{"formula": "H interstitial in amorphous In-Mg-O (In:Mg = 5:1)", "case": "EF = E_CBM, μ = ½E(H2)", "xc": "HISS", "remark": "a learned potential made the glass; not checked against measurements", "standard deviation of the formation energy over sites, charge state +1 [eV]": 0.24, "SD over sites of the formation energy E_f in the -1 charge state (non-hydride configurations excluded at -1) [eV]": 0.33}
{"formula": "Cl interstitial in amorphous In-Zn-O (In:Zn = 1:5)", "case": "EF = E_CBM, μ = ½E(Cl2)", "xc": "HISS", "remark": "a learned potential made the glass; not checked against measurements", "standard deviation of the formation energy over sites, charge state -1 [eV]": 0.41}
{"formula": "O vacancy with one H inside, in amorphous InSbO (cation ratio In:Sb = 5:1)", "case": "Fermi level at Ec, μ referenced to ½E[O2] and ½E[H2]", "xc": "DD-PBE0", "remark": "a learned potential made the glass; not checked against measurements; some of its traps are shallow in r2SCAN, and may ionise in a larger cell", "standard deviation of the formation energy over sites, charge state -1 [eV]": 0.24}
{"formula": "N_O defect in melt-quenched amorphous InGaZnO4 (quench rate: 270 K/ps)", "case": "Fermi level at Ec, μ referenced to ½E[N2] and ½E[O2]", "xc": "HISS", "remark": "a learned potential made the glass; not checked against measurements, and a related check on crystals missed", "standard deviation of the formation energy over sites, charge state -1 [eV]": 0.39}
{"formula": "F on O's site in amorphous Ga-Zn oxide (Ga:Zn = 1:5)", "case": "Fermi level at the conduction band minimum, against ½F2 and ½O2", "xc": "HSE06", "remark": "a learned potential made the glass; not checked against measurements", "standard deviation of the formation energy over sites, charge state +1 [eV]": 0.35}
{"formula": "O vacancy with one H inside, in amorphous InSnO (cation ratio In:Sn = 9:1)", "case": "Fermi level at Ec, μ referenced to ½E[O2] and ½E[H2]", "xc": "HSE06", "remark": "a learned potential made the glass; not checked against measurements; some of its traps are shallow in r2SCAN, and may ionise in a larger cell; at some sites another trap is over 1 eV lower", "standard deviation of the formation energy over sites, charge state -1 [eV]": 1.1}